First-principles data

r2SCAN gives post-aragonite SrCO3 a static relative permittivity of 20.0. As measured, SrCO3 (strontianite) has a static permittivity of 8.85 (at 167 kHz).